First-principles data

Within HSE06+SOC, AgIn$_2$SbTe$_2$ [Cmc2$_1$] is found to have a undoped carriers of each sign (300 K) of 3e+15 per cm³, a undoped carriers of each sign (600 K) of 2.9e+17 per cm³ and a undoped carriers of each sign (900 K) of 2e+18 per cm³. Ca$_2$Ag$_3$AsO$_6$ [C2/m] was studied in r2SCAN+SOC, where its undoped carriers of each sign (900 K) equals 2.5e+16 per cm³. Within HSE06+SOC, half-Heusler ZrRhSb is found to have a undoped carriers of each sign (900 K) of 2.5e+16 per cm³. the barium hafnium sulfide Ba$_5$Hf$_4$S$_{13}$ [I4/mmm] was studied in HSE06+SOC, where its undoped carriers of each sign (900 K) equals 2.6e+16 per cm³. the strontium calcium antimonide Sr$_2$Ca$_3$Sb$_4$ [P2$_1$/c] was studied in HSE06+SOC, where its undoped carriers of each sign (300 K) equals 4.3e+15 per cm³, its undoped carriers of each sign (600 K) equals 1.8e+18 per cm³ and its undoped carriers of each sign (900 K) equals 1.8e+19 per cm³. Within HSE06+SOC, AgCuAl2Te4 [I-42m] is found to have a undoped carriers of each sign (900 K) of 8.4e+15 per cm³. GaSe [P-6m2] was studied in HSE06+SOC, where its undoped carriers of each sign (900 K) equals 7.5e+14 per cm³. InGeS$_3$ [C2/m] was studied in HSE06+SOC, where its undoped carriers of each sign (900 K) equals 2.5e+16 per cm³. Within r2SCAN+SOC, alpha-Na2S2 [P-62m] (remark: The undoped crystal's own electrons and holes change the coefficient by 10 μV/K or more up to 10¹⁸ per cm³ at 900 K, and the second set's often at heavier doping and lower temperature too. Those values hang on the gap, and on giving electrons and holes the same relaxation time. r2SCAN usually makes a gap too narrow. HSE06 gives these bands a gap of 1.89 eV) is found to have a undoped carriers of each sign (600 K) of 1.7e+15 per cm³ and a undoped carriers of each sign (900 K) of 1.7e+17 per cm³. Within r2SCAN+SOC, SrMg2As2 [P-3m1] is found to have a undoped carriers of each sign (900 K) of 4.7e+15 per cm³. Within HSE06+SOC, enargite (Cu$_3$AsS$_4$) is found to have a undoped carriers of each sign (600 K) of 6.6e+15 per cm³ and a undoped carriers of each sign (900 K) of 3.8e+17 per cm³. Within HSE06+SOC, the Sr-Pt-Al compound SrPt$_3$Al$_2$ [P6/mmm] is found to have a undoped carriers of each sign (300 K) of 7.2e+21 per cm³, a undoped carriers of each sign (600 K) of 7.3e+21 per cm³ and a undoped carriers of each sign (900 K) of 7.4e+21 per cm³. SrCuSeF [P4/nmm] was studied in r2SCAN+SOC, where its undoped carriers of each sign (900 K) equals 1.8e+15 per cm³. RuAl2 [I4/mmm] was studied in HSE06+SOC, where its undoped carriers of each sign (300 K) equals 4.4e+15 per cm³, its undoped carriers of each sign (600 K) equals 1.2e+18 per cm³ and its undoped carriers of each sign (900 K) equals 1.1e+19 per cm³. Within r2SCAN+SOC, the scandium copper silicide ScCuSi [P$\bar{6}$2m] (remark: The undoped crystal's own electrons and holes change the coefficient by 10 μV/K or more up to 10²¹ per cm³ at 300 K, up to 10²¹ at 600 K and up to 10²¹ at 900 K, and the second set's often at heavier doping and lower temperature too. Those values, of which some even have their sign reversed, hang on the overlap, and on giving electrons and holes the same relaxation time. r2SCAN can close a real gap. HSE06 gives these bands no gap) is found to have a undoped carriers of each sign (300 K) of 9.2e+20 per cm³, a undoped carriers of each sign (600 K) of 9.7e+20 per cm³ and a undoped carriers of each sign (900 K) of 1.1e+21 per cm³. RhAsTe [P2$_1$3] was studied in HSE06+SOC, where its undoped carriers of each sign (600 K) equals 1.7e+16 per cm³ and its undoped carriers of each sign (900 K) equals 7.6e+17 per cm³.